Computed values

With GGA-PBE, we obtain for Nb2LaKO6 (P4/mmm, no. 123) a volume of 13.3 Å³ per atom.
With MACE-MPA-0 (machine-learned potential), we obtain for KYSO (P2/m) a volume of 22.5 Å³ per atom.